DFT results

orthorhombic Ba3Al2P4 in Pnma, no. 62 / r²SCAN+rVV10 / density: 4.03 g/cm³ / energy above competing phases: -21 meV/atom / cohesive energy: 4.34 eV/atom [measured: Ba3Al2P4 (orthorhombic): density 4.042 g/cm³ (200 K, calculated from X-ray cell)]
monoclinic Sr2ZnAsN in P21/m, no. 11 / r²SCAN+rVV10 / density: 4.91 g/cm³ / energy above competing phases: -59 meV/atom / cohesive energy: 3.71 eV/atom